## TiGeO4 (I41md)
r²SCAN results
theoretical widest DOS gap near the Fermi level EF: 1.868 eV
theoretical highest occupied to lowest unoccupied eigenvalue gap: 1.868 eV

## Mg10LaPd2 (Fmmm)
r²SCAN results
unit-cell edge length a: 5.724 angstrom
unit-cell parameter b: 13.73 angstrom
lattice constant c: 14.49 angstrom